Calculated properties

r2SCAN+rVV10 run on Sr11O9 [R-3m] finished: net spin moment = 0.00 μB/atom
r2SCAN+rVV10 run on GeBrCl2 [P4/mmm] finished: spin polarization of the current (negative for minority spin) = 0.00 %, Fermi velocity (RMS average) = 8.23 10⁵ m/s, lowest Drude plasma frequency in any crystal direction = 3.24 eV, ρλ product = 33.2 10⁻¹⁶ Ω m², ρλ along the best axis = 25.6 10⁻¹⁶ Ω m², product of bulk resistivity and mean free path along the least favourable axis = 38.9 10⁻¹⁶ Ω m²
r2SCAN+D4 run on TeO2 [Pca21] finished: net spin moment = 0.00 μB/atom
r²SCAN run on SrY2B15H2 [I4/mmm] finished: crystallographic density Dx = 3.55 g/cm^3, E_hull (compound itself excluded from the hull) = 91 meV per atom, cohesive energy = 5.85 eV atom⁻¹, D(EF) = 0.09 per eV per atom
r2SCAN+rVV10 run on Sn3Te2Se [Cm] finished: lattice contribution to the thermal conductivity at 300 K, maximized over direction (Boltzmann equation, r2SCAN functional) = 1.39 W m⁻¹ K⁻¹
r²SCAN run on TlAlGeSiO6 [I41/a] finished: formation energy per atom = -2.42 eV atom⁻¹
HSE run on CrH3 [R-3c] finished: computed VBM–CBM gap = 2.93 eV
r2SCAN+U run on LiCu3Ti2O6 [C2/m], window: 50 180 finished: wavenumber of the most intense infrared band in the 50–180 cm⁻¹ region = 124 1/cm, integrated molar absorption coefficient of the strongest IR line from 50 to 180 cm⁻¹ = 42 km/mol per formula unit, summed intensity of all IR-active modes within 50–180 cm⁻¹ per unit volume = 0.46 km/mol per Å³, strength of the most intense infrared absorption line from 50 to 180 cm⁻¹, normalised to the whole-spectrum total = 0.00 %, maximum phonon frequency ω_max at the Gamma point (no NAC) = 740 1/cm
HSE run on zeta-V2O5, temperature: 300 finished: lattice part of the thermal conductivity parallel to c at 300 K (Boltzmann transport theory, HSE06 hybrid DFT) = 3.64 W m⁻¹ K⁻¹; vs experiment: V2O5 (Pmmn): thermal conductivity = 4.4 W/(m K) (298 K)
r2SCAN+rVV10 run on ScAlCO [P63mc] finished: elastic shear modulus = 128 GPa, Young modulus = 314 GPa
perturbation theory (r2SCAN+U) run on Tl4Ni3PdO14 [R-3m], temperature: 900, bands: hse06, carriers: electrons, doping: 19 finished: electronic dielectric constant supplied to AMSET = 11.3
r2SCAN+rVV10 run on Cs5Na4Bi [P4/m] finished: mean atomic volume = 62.4 Å³ per atom